Simulation summary

| Formula | Symmetry | System | Theory | Remark | Result |
|---|---|---|---|---|---|
| clean (111) surface of copper | - | inhibitor layer of FC6H4NH2 (bound by FC6H4NH2 → C6H5NF* + ½ H2), 1.48 nm² of surface per supercell | optB88-vdW//r2SCAN+rVV10 | r2SCAN+rVV10 missed its lab check on layers' densities and losses | reaction energy per molecule for raising the grafting density from 0 to 0.7 nm⁻² -0.16 eV; reaction energy per molecule for raising the grafting density from 0.7 to 1.3 nm⁻² -0.28 eV; reaction energy per molecule for raising the grafting density from 1.3 to 2 nm⁻² -0.23 eV; reaction energy per molecule for raising the grafting density from 2 to 2.7 nm⁻² -0.47 eV; reaction energy per molecule for raising the grafting density from 2.7 to 3.4 nm⁻² -0.48 eV; reaction energy per molecule for raising the grafting density from 3.4 to 4 nm⁻² -0.45 eV |
| amorphous SiO2 film surface with an areal OH density of 4.1/nm² | - | bis(cyclopentadienyl)cobalt adsorbed on a full inhibitor layer of acetic acid (bound by AcOH + OH* → C2H3O2* + H2O; 3.4 per nm²), less one molecule per cell,, surface cell area 1.45 nm², p = 10 Pa | transition-state theory on HSE06-D3(BJ)//r2SCAN+rVV10 | not checked against measurements; one patch of a glass that a learned potential made; the slab has a lower form; with estimated vibrations | log10 of the equilibrium fractional coverage of the molecular (non-dissociated) precursor state at 250 °C, ignoring its reactions -6.5 |
| S at the Mo(110)/TiN(001) coincidence interface | - | solute coverage 1 atom per 0.84 nm², 12:10 coincidence cell, 26.2° rotation, TiN strained -1.9% and -4.1% | GGA-PBEsol | not checked against measurements; an idealized interface, with no sites tried inside the TiN | E_seg,min (from a bulk Mo substitutional site, negative if bound) -3.35 eV |
| Si(nPr)Cl3 adsorbed on TiN(111), with a full layer of O in the places of the next N | - | molecularly adsorbed at 1.08 per nm² | vdW-DF2 | not checked against measurements; an idealized termination | E_ads (negative for stable adsorption) -0.56 eV |
| gaseous SiOClBr | - | name: bromochlorooxosilicon | ωB97X-D3(BJ) | - | harmonic normal-mode frequency no. 1 of 6 counted from the lowest 169 1/cm; harmonic normal-mode frequency no. 2 of 6 counted from the lowest 252 1/cm; harmonic normal-mode frequency no. 3 of 6 counted from the lowest 286 1/cm; harmonic normal-mode frequency no. 4 of 6 counted from the lowest 434 1/cm; harmonic normal-mode frequency no. 5 of 6 counted from the lowest 619 1/cm; harmonic normal-mode frequency no. 6 of 6 counted from the lowest 1295 1/cm |
| an O vacancy near the interface of amorphous Al2O3 on amorphous InGaZnO4 | - | 5.1 Å into the amorphous InGaZnO4 from interface 1, at a site bonded to 2 Ga + 2 Zn, Fermi level at the VBM of amorphous InGaZnO4, against O2 molecules | r²SCAN | one site in one model; includes a wider rearrangement of the stack; not converged with the cell's size; a lower structure may be missing; not checked against measurements | defect formation energy E_f for q = +2 -0.50 eV |
| m-hafnium oxide | - | substitutional tungsten impurity at the hafnium site, charge -2, spin 1, about C1 symmetry, nucleus: Hf with 7 O at 2.04 to 2.25 Å, 3.45 Å from the atom with the most spin | r2SCAN on HSE06 geometries | this charge is never the stable one | N↑ − N↓ in the atom's Voronoi cell 0.011 electrons |
| reaction Al(acac)(CH3)2* → Al(CH3)2* + acac* on Mo(111) | - | acac: acetylacetonate | rev-vdW-DF2 | this method puts whole depositions too far uphill | ΔrE for separately adsorbed species -0.44 eV |
| the gas-phase reaction Al(CH3CH(CH2)CH3)2(acac) → Al(CH3CH(CH2)CH3)(acac)(CH3) + CH3CHCH2 | - | acac: acetylacetonate | r2SCAN+rVV10//PBE0-D3(BJ) | the same calculation in ωB97M-V missed its lab check on main-group barriers | single-step activation enthalpy at 298 K 221.9 kJ/mol |
| Pt3Ga intermetallic | P4/mbm | cell and coordinates from the r²SCAN meta-GGA | PBEsol + Boltzmann transport with a constant mean free path | the same calculation in r2SCAN missed its lab check; the mean Hall coefficient's sign depends on the scattering that is assumed | ordinary RH (B ∥ a, B → 0, 295 K) -2.78 ×10⁻¹⁰ m³/C; low-field ordinary Hall coefficient RH at 295 K for B ∥ c 0.306 ×10⁻¹⁰ m³/C; ordinary Hall effect (OHE) coefficient averaged over orientations at 295 K (weak field, negative for electrons) -1.75 ×10⁻¹⁰ m³/C |
| cubic BAs | F-43m | Ga on B's site, neutral | GGA-PBEsol | - | Ga self-force constant (same in all directions) 16.7 eV/Å² |
| reaction IrH(PF3)4(g) + CH3OH(g) + 7/4 O2(g) → Ir(s) + 4 PF3(g) + CO2(g) + 5/2 H2O(g) | - | - | optB88-vdW//rev-vdW-DF2 | this method missed its lab check, putting depositions too far uphill | reaction energy without zero-point or thermal corrections -5.64 eV; ΔG at 200 °C with each gas at 1 bar -8.55 eV; ΔG at 300 °C with each gas at 1 bar -9.11 eV; ΔG at 400 °C with each gas at 1 bar -9.67 eV |
| clean (111) surface of platinum | - | ethanol adsorbed, 1.07 nm² of surface per supercell | r2SCAN+rVV10 | its electronic state is in doubt | molecular E_ads, negative for exothermic adsorption -0.83 eV |
| gaseous Si(CF3)4 | - | name: tetrakis(trifluoromethyl)silane | ωB97M-V without VV10//ωB97X-D3(BJ) | - | molecular dipole moment 0.01 D |
| amorphous In-Ga-Zn oxide (In:Ga:Zn = 1:1:2) | - | H atom (neighbours Zn at 1.70 Å (which has 3 O), Zn at 1.86 Å (4 O); nearest O at 2.51 and 2.54 Å; H at 2.27 Å) with the most spin in its sphere at an O vacancy holding two H (charge +1; as two H on metals; the missing O was bonded to 1 Ga and 2 Zn; nearest metals Ga at 1.9 Å, Zn at 2.0 Å, Zn at 2.2 Å, Zn at 3.2 Å and Ga at 3.3 Å) | r²SCAN | a learned potential made the glass; the structure isn't a minimum in HSE06; this form is never the stable one in HSE06 | ¹H a_iso 668 MHz; ¹H A-tensor principal value (smallest by absolute value) 666 MHz; ¹H hyperfine coupling tensor principal component (intermediate in magnitude) 666 MHz; A_max(¹H) (hyperfine principal value of largest magnitude) 672 MHz |
| protonolysis reaction ZrCl4(g) + HCOOH(g) → Zr(HCOO)Cl3(g) + HCl(g) | - | - | ωB97X-D3(BJ) | - | Zr-O bond length in the first product (bond formed by the reaction) 2.17 Å; Zr–O Mayer bond order in the first product (new bond) 1.05; Hirshfeld charge of Zr in the first product 0.67 e; H-Cl distance (new bond, second product) 1.28 Å; Mayer bond order (MBO) of the newly formed H–Cl bond in the second product 0.99 |
| the gas-phase dissociative electron attachment e⁻ + ZrCl2(NEtMe) → ZrCl(NEtMe)⁻ + Cl | - | - | r2SCAN-D4//ωB97X-D3(BJ) | not checked against measurements | thermochemical onset at 0 K 4.69 eV |
| Ca7Tl3N2 | Cmmm | r2SCAN structure, axes c < a < b | r²SCAN | - | ⟨vF⟩ 5.13 ×10⁵ m/s |
| a Ga vacancy near the interface of Al2O3 on GaN(0001) | - | 6.1 Å into the GaN from interface 1, the Ga face, (0001), of GaN against Al2O3, at a site bonded to 4 N | HSE | one site in one model; the defect moves or rebonds away from this site | net spin magnetic moment in charge state +3 0.00 μ_B; d_min(N–N) across the vacancy, q = +3 1.26 Å |
| wurtzite AlN alloyed with Fe at 4.17% of the cation sites | - | 0 GPa, Al46Fe2N48 quasirandom supercell, single configuration | r²SCAN | not checked against measurements | cell parameter a 3.112 Å; cell parameter c 4.988 Å |
| gas-phase dissociative ionization e⁻ + B(NMe2) → B + NMe2⁺ + 2 e⁻ | - | - | ωB97M-V//ωB97X-D3(BJ) | not checked against measurements; a ground state's spin is unsure; the ion is taken intact, though it has a lower isomer | thermochemical onset at 0 K 14.07 eV |
| AlN (amorphous) | - | one He atom, one amorphous cell, at its Al5N5 ring bottleneck, nearest atom 1.12 Å from the center in the gas-free matrix, minimum penetrant–matrix distance He–N 2.02 Å | rev-vdW-DF2 on r2SCAN+rVV10 geometries | not checked against measurements; a learned potential made the glass; bonds of the glass change | activation energy of permeability (peak of the lowest-barrier path across the glass, gas-phase reference) 2.66 eV; overall diffusion barrier along the optimal minimum-energy path (MEP) through the glass, referenced to the lowest-energy site 2.28 eV |
| CH3C(CH2)N adsorbed on Si-terminated TaSi2(10-12) | - | - | rev-vdW-DF2 | the surface itself rearranges | C–N bond length in the adsorbate 1.39 Å |
| a-InGaZnO4 obtained at a quenching rate of 3 K ps⁻¹ | - | Zn atom (neighbours O at 2.02, 2.05, 2.06, 2.07 and 2.10 Å; nearest metal Zn at 2.78 Å), no defects, quench #3 | r²SCAN | not checked against measurements; a learned potential made the glass | initial-state Zn 1s binding energy relative to the average for zinc in the defect-free film -0.27 eV |
| amorphous multicomponent oxide with In, Ga and Zn cations in a mole ratio of 2:1:1 | - | O atom (bonded to 3 In; 3.98 Å from the defect) at interstitial H (charge +1; as a hydroxyl; nearest metals In at 2.6 Å, Ga at 2.6 Å, In at 2.7 Å, Ga at 2.8 Å and In at 2.8 Å) | LAK on r2SCAN geometries | such values missed their lab check; a learned potential made the glass | ¹⁷O quadrupole coupling constant (C_Q) -2.53 MHz |
| cleavage of hydrogen from surface-bound CH3CH2CH2CH2, with CH3CH2CH2CH and H both staying adsorbed, on RuAl(100) terminated by aluminum | - | - | r2SCAN+rVV10//rev-vdW-DF2 | not checked against measurements | ΔrE for separately adsorbed species 1.07 eV |
| isolated neutral Fe–Ga atom pair | - | lowest-energy state found, μ > 0 for Ga(δ+) polarity | scalar-relativistic r2SCAN | - | permanent dipole moment (PDM) at R = 2 Å -0.81 D; permanent dipole moment (PDM) at R = 2.2 Å -0.78 D |
| Ru(0001) with 1 ML of H in fcc sites | - | N atom (bonded to 2 H and N) of intact adsorbed N2H4, coverage 0.99 × 10¹⁴ cm⁻² | r2SCAN+rVV10 | - | bond length d(N-H) 1.02 Å; bonded N–N distance 1.44 Å; z − z(top heavy atom of the adsorbate-free surface) 3.3 Å |
| SiH2OC(CH3)(CHC(CH3)(O))* → SiHOC(CH3)(CHC(CH3)(O))* + H* on Si-terminated NiSi2(111) | - | - | harmonic transition-state theory on r2SCAN+rVV10//rev-vdW-DF2 | the same calculation in rev-vdW-DF2 missed its lab check on barriers | log10 of the forward rate coefficient in s⁻¹ at 200 °C 6.7; log10 of the forward rate coefficient in s⁻¹ at 300 °C 7.7; log10 of the forward rate coefficient in s⁻¹ at 400 °C 8.5; 300 °C reverse rate constant per site at unit coverages, log10(k/s⁻¹) 5.5 |
| clean (110) surface of tungsten | - | reaction phenol → OPh* + H* (by O-H scission), surface cell area 1.13 nm², p = 10 Pa | transition-state theory on rev-vdW-DF2//r2SCAN+rVV10 | this method missed its lab check on sticking probabilities | log10 of the net rate per site in s⁻¹ at 150 °C, ignoring competing reactions 4.4; log10 of the net rate per site in s⁻¹ at 250 °C, ignoring competing reactions 4.4; log10 of the net rate per site in s⁻¹ at 350 °C, ignoring competing reactions 4.3; log10 of the net rate per site in s⁻¹ at 450 °C, ignoring competing reactions 4.3 |
| AlMe3 adsorbed on Si0.5Ge0.5(100)-(2×1), with one H on each dimer atom | - | molecularly adsorbed at 0.82 per nm² | rev-vdW-DF2//r2SCAN+rVV10 | not checked against measurements; one random arrangement of the alloy; at best metastable, as a reacted form is lower in r2SCAN+rVV10 | adsorption energy relative to ½ Al2Me6 -0.07 eV |
| V8N (vanadium nitride) | P42/mnm | - | RPBE//rev-vdW-DF2 | not checked against measurements | heat of formation -0.3 eV/atom |